formula & symmetry & system & method & result \\
\hline
TaRh$_{2}$RbO$_{6}$ & #148 & temperature: 300 & r²SCAN & lattice thermal conductivity in its best direction at 300 K by the Boltzmann equation in r2SCAN 2.43 W/(m K); lattice thermal conductivity in r2SCAN at 300 K in the worst direction 0.81 W/(m K); ratio of the lattice thermal conductivity in r2SCAN at 300 K in the best direction to that in the worst 3.0; mean lattice thermal conductivity with one isotope of each element at 300 K by the Boltzmann equation in r2SCAN 1.89 W/(m K); mean width of the phonons, as a share of their frequency, in r2SCAN at 300 K 4.2 %; share of the lattice thermal conductivity that is tunnelling between modes at 300 K by the Boltzmann equation in r2SCAN 18 % \\
Ti$_{3}$Al$_{2}$S$_{6}$Cl$_{6}$ & #162 & - & r2SCAN+D4 & magnetic moment 0.00 μB/atom \\
AuTa$_{2}$N & #187 & - & GGA-PBEsol & resistivity at 300 K 28.1 μΩ cm \\
Al2SnTe4 & R-3m & - & GGA-PBEsol & formation energy -0.28 eV/atom \\